Calculated properties

Task: estimate the LAK result for Cd3Y (space group Cmcm) (r²SCAN meta-GGA geometry, axes labelled b, a, c from longest to shortest).
Answer: specific Sharvin conductance, (111) plane 0.514 ×10¹⁵ S/m²

Q: What does PBEsol give for NbRh (space group P2/m) (remark: not checked against measurements; the lattice has imaginary phonons at 295 K in one or more functionals)?
A: The specific Sharvin conductance, (111) plane is 1.06 ×10¹⁵ S/m² and the ⟨G/A⟩ in the ballistic limit, averaged over all plane normals is 1.00 ×10¹⁵ S/m².

Q: What does r2SCAN give for Ti3B4 (space group Immm) (r²SCAN geometry, a < b < c setting)?
A: The specific Sharvin conductance, (001) plane is 0.405 ×10¹⁵ S/m², the specific Sharvin conductance, (100) plane is 0.722 ×10¹⁵ S/m², the specific Sharvin conductance, (010) plane is 0.418 ×10¹⁵ S/m², the specific Sharvin conductance, (110) plane is 0.616 ×10¹⁵ S/m², the specific Sharvin conductance, (101) plane is 0.712 ×10¹⁵ S/m² and the specific Sharvin conductance, (011) plane is 0.421 ×10¹⁵ S/m².

Task: estimate the r²SCAN + SOC result for Cd2Sr (space group Imma) (r²SCAN geometry, a < b < c setting).
Answer: specific Sharvin conductance, (111) plane 0.359 ×10¹⁵ S/m²

Q: What does LAK give for FeB-type titanium monosilicide (r2SCAN-optimized geometry with lattice parameters b < c < a)?
A: The specific Sharvin conductance, (001) plane is 0.224 ×10¹⁵ S/m², the specific Sharvin conductance, (100) plane is 0.230 ×10¹⁵ S/m², the specific Sharvin conductance, (010) plane is 0.246 ×10¹⁵ S/m², the specific Sharvin conductance, (110) plane is 0.240 ×10¹⁵ S/m², the specific Sharvin conductance, (101) plane is 0.232 ×10¹⁵ S/m² and the specific Sharvin conductance, (011) plane is 0.243 ×10¹⁵ S/m².

Q: What does LAK give for ZnIr5Mg2B2 (space group P4/mbm) (cell and coordinates from the r²SCAN meta-GGA)?
A: The specific Sharvin conductance, (001) plane is 0.833 ×10¹⁵ S/m², the specific Sharvin conductance, (100) plane is 0.423 ×10¹⁵ S/m², the specific Sharvin conductance, (110) plane is 0.393 ×10¹⁵ S/m², the specific Sharvin conductance, (101) plane is 0.809 ×10¹⁵ S/m² and the specific Sharvin conductance, (111) plane is 0.790 ×10¹⁵ S/m².

Task: estimate the PBEsol result for Cd5Au3 (space group I4/mcm) (cell and coordinates from the r²SCAN meta-GGA).
Answer: specific Sharvin conductance, (001) plane 0.359 ×10¹⁵ S/m², specific Sharvin conductance, (100) plane 0.336 ×10¹⁵ S/m², specific Sharvin conductance, (110) plane 0.308 ×10¹⁵ S/m², specific Sharvin conductance, (101) plane 0.343 ×10¹⁵ S/m² and specific Sharvin conductance, (111) plane 0.343 ×10¹⁵ S/m²

Q: What does PBEsol give for PdMgY (space group P-62m) (cell and coordinates from the r²SCAN meta-GGA)?
A: The specific Sharvin conductance, (0001) plane is 0.588 ×10¹⁵ S/m², the specific Sharvin conductance, (10-10) plane is 0.359 ×10¹⁵ S/m², the specific Sharvin conductance, (11-20) plane is 0.359 ×10¹⁵ S/m² and the specific Sharvin conductance, (10-11) plane is 0.563 ×10¹⁵ S/m².

Q: What does LAK give for C11b tungsten disilicide (remark: not checked against measurements)?
A: The specific Sharvin conductance, (001) plane is 0.126 ×10¹⁵ S/m², the specific Sharvin conductance, (100) plane is 0.126 ×10¹⁵ S/m², the specific Sharvin conductance, (110) plane is 0.129 ×10¹⁵ S/m², the specific Sharvin conductance, (101) plane is 0.140 ×10¹⁵ S/m², the specific Sharvin conductance, (111) plane is 0.135 ×10¹⁵ S/m² and the ⟨G/A⟩ in the ballistic limit, averaged over all plane normals is 0.140 ×10¹⁵ S/m².

Q: What does HSE06 give for LuNiSn4 (space group Cmmm) (r2SCAN structure, axes a < c < b)?
A: The specific Sharvin conductance, (001) plane is 0.420 ×10¹⁵ S/m², the specific Sharvin conductance, (100) plane is 0.488 ×10¹⁵ S/m², the specific Sharvin conductance, (010) plane is 0.185 ×10¹⁵ S/m², the specific Sharvin conductance, (110) plane is 0.485 ×10¹⁵ S/m², the specific Sharvin conductance, (101) plane is 0.445 ×10¹⁵ S/m² and the specific Sharvin conductance, (011) plane is 0.417 ×10¹⁵ S/m².

Q: What does r2SCAN give for Pd2In (space group Pnma) (r2SCAN structure, axes b < a < c)?
A: The specific Sharvin conductance, (001) plane is 0.673 ×10¹⁵ S/m², the specific Sharvin conductance, (100) plane is 0.436 ×10¹⁵ S/m², the specific Sharvin conductance, (010) plane is 0.607 ×10¹⁵ S/m², the specific Sharvin conductance, (110) plane is 0.551 ×10¹⁵ S/m², the specific Sharvin conductance, (101) plane is 0.500 ×10¹⁵ S/m² and the specific Sharvin conductance, (011) plane is 0.661 ×10¹⁵ S/m².

Task: estimate the r2SCAN result for Rh3Te8 (space group R-3) (r2SCAN structure) (remark: without dispersion, so weakly bound layers or chains may lie too far apart).
Answer: specific Sharvin conductance, (0001) plane 0.102 ×10¹⁵ S/m², specific Sharvin conductance, (10-10) plane 0.228 ×10¹⁵ S/m², specific Sharvin conductance, (11-20) plane 0.226 ×10¹⁵ S/m² and specific Sharvin conductance, (10-11) plane 0.197 ×10¹⁵ S/m²

Q: What does PBEsol give for C49 zirconium disilicide (remark: not checked against measurements)?
A: The specific Sharvin conductance, (001) plane is 0.364 ×10¹⁵ S/m², the specific Sharvin conductance, (100) plane is 0.318 ×10¹⁵ S/m², the specific Sharvin conductance, (010) plane is 0.213 ×10¹⁵ S/m², the specific Sharvin conductance, (110) plane is 0.314 ×10¹⁵ S/m², the specific Sharvin conductance, (101) plane is 0.338 ×10¹⁵ S/m² and the specific Sharvin conductance, (011) plane is 0.359 ×10¹⁵ S/m².

Task: estimate the LAK result for CaNiN (calcium nickel nitride) (space group P42/mmc) (cell and coordinates from the r²SCAN meta-GGA).
Answer: specific Sharvin conductance, (001) plane 0.0640 ×10¹⁵ S/m², specific Sharvin conductance, (100) plane 0.606 ×10¹⁵ S/m², specific Sharvin conductance, (110) plane 0.741 ×10¹⁵ S/m², specific Sharvin conductance, (101) plane 0.544 ×10¹⁵ S/m² and specific Sharvin conductance, (111) plane 0.699 ×10¹⁵ S/m²

Q: What does r2SCAN give for PtLaSi2 (space group Cmcm) (r²SCAN meta-GGA geometry, axes labelled b, a, c from longest to shortest)?
A: The specific Sharvin conductance, (111) plane is 0.474 ×10¹⁵ S/m².

Q: What does r²SCAN + SOC give for YCuIn (space group P-62m) (r2SCAN structure)?
A: The specific Sharvin conductance, (0001) plane is 0.574 ×10¹⁵ S/m², the specific Sharvin conductance, (10-10) plane is 0.234 ×10¹⁵ S/m², the specific Sharvin conductance, (11-20) plane is 0.232 ×10¹⁵ S/m² and the specific Sharvin conductance, (10-11) plane is 0.521 ×10¹⁵ S/m².